Task: estimate the ωB97M-V//r2SCAN+rVV10 result for the ligand transfer Cl* + Hacac → acac* + HCl, which hands acac to a top Ga atom (originally bonded to 3 N and 2 Cl) on GaN(0001) with Cl at three quarters of a monolayer relative to the top Ga layer (1.05 nm² cell) (remark: r2SCAN+rVV10 missed its lab check on barriers; a higher saddle may lie on the way; includes a rearrangement after desorption; other bonds change too; the polar slab has an unscreened field).
Answer: overall barrier including desorption (largest rise from any state to a later one) 0.70 eV

Q: What does BEEF-vdW on rescaled rev-vdW-DF2 geometries give for boron in-diffusion at Cu(110) (1.8 B atoms/nm², from its most stable site on the surface to that up to 2.15 Å deep) (remark: not checked against measurements; the saddle leads to a state with a displaced host atom)?
A: The overall energy barrier without zero-point correction is 0.24 eV.

Q: What does HSE06-D3(BJ)//r2SCAN+rVV10 with a ωB97M-V cluster correction give for the etch step (*O)3SiF + HF(g) + H2O(g) → (*O)2SiF2 + *OH + H2O(g) (HF breaking the Si-O back bond, with H2O as the proton's relay; biaxially strained by +2%) on SiO₂(101) surface in the α-cristobalite phase with a silanol number of 4.9 OH/nm² (single silanols) (1.70 nm² cell) (remark: r2SCAN+rVV10 missed its lab check on barriers; a better way to the gas may need less; a higher saddle may lie on the way; a lower path may exist)?
A: The overall energy barrier (largest increase from any state to a subsequent one, including desorption) is 1.25 eV.

Task: estimate the r2SCAN+rVV10 on rescaled rev-vdW-DF2 geometries result for near-surface diffusion of O deeper into Si/Ti-terminated Ti₅Si₃(0001) (the most weakly bound atom of an adsorbed layer of 4.2 O atoms/nm² (2 per cell), with the others left on the surface, from its most stable site on the surface to that up to 2.15 Å deep) (remark: not checked against measurements; the slab may have a lower magnetic state; the saddle leads to a state with another adatom moved).
Answer: overall energy barrier without zero-point correction 1.30 eV

Q: What does BEEF-vdW on rescaled rev-vdW-DF2 geometries give for outward hopping of O atoms at the CoSi(100) surface with Co/Si termination (the most weakly bound atom of an adsorbed layer of 5.1 O atoms/nm² (4 per cell), with the others left on the surface, from its most stable site up to 2.15 Å deep to that on the surface) (remark: not checked against measurements; the saddle leads to a state with another adatom moved)?
A: The overall energy barrier without zero-point correction is 0.15 eV.

Task: estimate the rev-vdW-DF2//r2SCAN+rVV10 result for the etch step *Pt + *OH + HCl(g) → *Pt-Cl + H2O(g) (HCl turning OH into H2O; once the site has reacted with 1 HCl) on platinum(111) with one-quarter monolayer of oxygen in fcc hollows (2×2) (1.07 nm² cell) (remark: not checked against measurements; its electronic state is in doubt; no saddle was found; the barrier from the intact adsorbed state is unknown).
Answer: overall barrier including desorption (largest rise from any state to a later one) 0.71 eV

Task: estimate the ωB97M-V//r2SCAN+rVV10 result for the reaction O-H* + Sn(NMe2)4 → O-Sn(NMe2)3* + HNMe2 (first ligand exchange) on hydroxylated monoclinic ZrO₂(1̄11) with 2.3 terminal OH, 2.3 bridging OH and 2.3 H₂O per nm² (1.33 nm² cell) (remark: r2SCAN+rVV10 missed its lab check on barriers; a barrierless path may exist; a lower path may exist; the path ends above the lowest product, and the step's own rise may be far lower).
Answer: overall energy barrier including desorption (largest rise from any state to a later one) 1.05 eV